Simulation summary

DFT-r2SCAN gives Yb2Ni3B6 (Cmmm) a modulus of rigidity (G) of 142 GPa, a Young modulus of 341 GPa, a Poisson's ratio of 0.20, a calculated density of 8.66 g cm⁻³, a bulk modulus of 188 GPa and an elastic anisotropy index Aᵁ of 0.10.
DFT-r2SCAN gives orthorhombic TaWMo4 (Cmmm) a modulus of rigidity (G) of 123 GPa, a Young modulus of 321 GPa, a Poisson's ratio of 0.30, a calculated density of 12.9 g cm⁻³, a bulk modulus of 271 GPa and an elastic anisotropy index Aᵁ of 0.20.
DFT-r2SCAN predicts that tetragonal HfGeTe (P4/nmm) has a modulus of rigidity (G) of 33.1 GPa, a Young modulus of 77.9 GPa, a Poisson's ratio of 0.18, a calculated density of 8.83 g cm⁻³, a bulk modulus of 23.6 GPa and an elastic anisotropy index Aᵁ of 5.0. In experiments on it, the density is 9.88 g/cm³ (tetragonal, X-ray density).
DFT-r2SCAN gives monoclinic Sr2CdUO6 (P21/c) a modulus of rigidity (G) of 44.3 GPa, a Young modulus of 118 GPa, a Poisson's ratio of 0.33, a calculated density of 6.88 g cm⁻³, a bulk modulus of 117 GPa and an elastic anisotropy index Aᵁ of 0.08.